Simulation summary

Within LAK on r2SCAN geometries, a Ga atom (bonded to 4 O; 2.42 Å from the defect) at interstitial H (charge -1; as a hydroxyl; nearest metals Ga at 2.4 Å, Zn at 2.5 Å, In at 3.1 Å, Ga at 3.4 Å and Zn at 3.6 Å) in InGaZnO4 in a low-density amorphous state at 5.53 g/cm³ (remark: such values missed their lab check; a learned potential made the glass; metals trap two of the electrons, and in HSE06 such forms are almost never as stable as charge +1; includes a lasting rearrangement of the glass) is found to have a ⁷¹Ga NMR quadrupolar coupling parameter C_Q of -19.7 MHz.